Formula	Space group	Method	Result
TeS	#19	r2SCAN+rVV10	electron effective mass mn* (density of states) 3.0 m₀; effective conduction band density of states (300 K) 1.3e+20 cm⁻³; energy separation to the next conduction band 0.00 eV; hole effective mass 0.98 m₀; DOS effective mass m*_DOS (holes) 1.8 m₀; effective density of states at the valence band edge at 300 K 6e+19 cm⁻³
UBrCl2	#63	r2SCAN+rVV10	electron effective mass mn* (density of states) 1.0 m₀; effective conduction band density of states (300 K) 2.7e+19 cm⁻³; energy separation to the next conduction band of the same spin 0.07 eV; hole effective mass 44 m₀; DOS effective mass m*_DOS (holes) 19 m₀; effective density of states at the valence band edge at 300 K 2.1e+21 cm⁻³
CaMnSi	#129	DFT-r2SCAN	electron effective mass mn* (density of states) 0.78 m₀; effective conduction band density of states (300 K) 1.7e+19 cm⁻³; energy separation to the next conduction band of the same spin 0.00 eV; hole effective mass 0.37 m₀; DOS effective mass m*_DOS (holes) 1.3 m₀; effective density of states at the valence band edge at 300 K 3.7e+19 cm⁻³
β-GeBr4	-	r2SCAN+rVV10	electron effective mass mn* (density of states) 2.5 m₀; effective conduction band density of states (300 K) 1e+20 cm⁻³; energy separation to the next conduction band 0.00 eV; hole effective mass 5.6 m₀; DOS effective mass m*_DOS (holes) 7.2 m₀; effective density of states at the valence band edge at 300 K 4.9e+20 cm⁻³
C-type CrP3O9	-	r2SCAN+U	electron effective mass mn* (density of states) 8.1 m₀; effective conduction band density of states (300 K) 5.8e+20 cm⁻³; energy separation to the next conduction band of the same spin 0.00 eV; spin splitting between the conduction band edges 0.89 eV; hole effective mass 7.1 m₀; DOS effective mass m*_DOS (holes) 6.1 m₀
Bi2MgSnO6	#14	DFT-r2SCAN	electron effective mass mn* (density of states) 1.4 m₀; effective conduction band density of states (300 K) 4.1e+19 cm⁻³; energy separation to the next conduction band 0.15 eV; hole effective mass 2.0 m₀; DOS effective mass m*_DOS (holes) 5.2 m₀; effective density of states at the valence band edge at 300 K 3e+20 cm⁻³
NaVP2S6	Fdd2	DFT-r2SCAN	electron effective mass mn* (density of states) 8.7 m₀; effective conduction band density of states (300 K) 6.4e+20 cm⁻³; energy separation to the next conduction band of the same spin 0.00 eV; spin splitting between the conduction band edges 0.99 eV; hole effective mass 9.3 m₀; DOS effective mass m*_DOS (holes) 6.8 m₀
Cs2VI5	#42	r2SCAN+U+rVV10	electron effective mass mn* (density of states) 15 m₀; effective conduction band density of states (300 K) 1.4e+21 cm⁻³; energy separation to the next conduction band of the same spin 0.28 eV; hole effective mass 1.6 m₀; DOS effective mass m*_DOS (holes) 2.4 m₀; effective density of states at the valence band edge at 300 K 9.3e+19 cm⁻³
ZrSi2O6	#15	DFT-r2SCAN	electron effective mass mn* (density of states) 16 m₀; effective conduction band density of states (300 K) 1.6e+21 cm⁻³; energy separation to the next conduction band 0.00 eV; hole effective mass 4.0 m₀; DOS effective mass m*_DOS (holes) 7.5 m₀; effective density of states at the valence band edge at 300 K 5.1e+20 cm⁻³
C12H8FeN2	P21/m	r2SCAN+rVV10	electron effective mass mn* (density of states) 7.6 m₀; effective conduction band density of states (300 K) 5.2e+20 cm⁻³; energy separation to the next conduction band 0.00 eV; hole effective mass 35 m₀; DOS effective mass m*_DOS (holes) 21 m₀; effective density of states at the valence band edge at 300 K 2.4e+21 cm⁻³
Ba3As2O6	#2	DFT-r2SCAN	electron effective mass mn* (density of states) 3.8 m₀; effective conduction band density of states (300 K) 1.9e+20 cm⁻³; energy separation to the next conduction band 0.08 eV; hole effective mass 12 m₀; DOS effective mass m*_DOS (holes) 7.1 m₀; effective density of states at the valence band edge at 300 K 4.8e+20 cm⁻³
Cs3TlNi2F9	#164	r2SCAN+U	electron effective mass mn* (density of states) 0.89 m₀; effective conduction band density of states (300 K) 2.1e+19 cm⁻³; energy separation to the next conduction band of the same spin 3.57 eV; hole effective mass 11 m₀; DOS effective mass m*_DOS (holes) 11 m₀; effective density of states at the valence band edge at 300 K 9.1e+20 cm⁻³
Zn2VO4	#12	r2SCAN+U	electron effective mass mn* (density of states) 6.3 m₀; effective conduction band density of states (300 K) 4e+20 cm⁻³; energy separation to the next conduction band of the same spin 0.07 eV; spin splitting between the conduction band edges 0.80 eV; hole effective mass 2.3 m₀; DOS effective mass m*_DOS (holes) 4.1 m₀
Mg3MnSe4	#31	r2SCAN+rVV10	electron effective mass mn* (density of states) 0.27 m₀; effective conduction band density of states (300 K) 3.5e+18 cm⁻³; energy separation to the next conduction band of the same spin 0.23 eV; hole effective mass 2.9 m₀; DOS effective mass m*_DOS (holes) 3.6 m₀; effective density of states at the valence band edge at 300 K 1.7e+20 cm⁻³
FrSeH	#87	r2SCAN+rVV10	electron effective mass mn* (density of states) 0.26 m₀; effective conduction band density of states (300 K) 3.2e+18 cm⁻³; energy separation to the next conduction band 0.14 eV; hole effective mass 1.5 m₀; DOS effective mass m*_DOS (holes) 2.2 m₀; effective density of states at the valence band edge at 300 K 8.3e+19 cm⁻³
PuSeF	#11	DFT-r2SCAN	electron effective mass mn* (density of states) 8.5 m₀; effective conduction band density of states (300 K) 6.2e+20 cm⁻³; energy separation to the next conduction band of the same spin 0.25 eV; hole effective mass 0.89 m₀; DOS effective mass m*_DOS (holes) 1.6 m₀; effective density of states at the valence band edge at 300 K 4.9e+19 cm⁻³